B2GP-PLYP-D3(BJ)//ωB97X-D3(BJ) gives the gas-phase dissociation SiH2F(NsBu2) → SiH2F + NsBu2 (remark: not checked against measurements) a bond strength (BDE, 0 K) of 4.15 eV.
PBE0-D3(BJ)//ωB97X-D3(BJ) predicts that the gas-phase dissociation Zn(OH)(dmap) → Zn(dmap) + OH (dmap: 1-dimethylamino-2-propoxo) (remark: not checked against measurements) has a bond strength (BDE, 0 K) of 4.18 eV.
CCSD(T)//ωB97X-D3(BJ) predicts that the gas-phase dissociation RuEt(CO)2 → RuEt(CO) + CO (remark: not checked against measurements) has a bond strength (BDE, 0 K) of 1.82 eV.
ωB97M-V//ωB97X-D3(BJ) predicts that the gas-phase dissociation Zr(MeCp)2Me(OMe) → Zr(MeCp)2(OMe) + CH3 (remark: not checked against measurements) has a bond strength (BDE, 0 K) of 2.55 eV.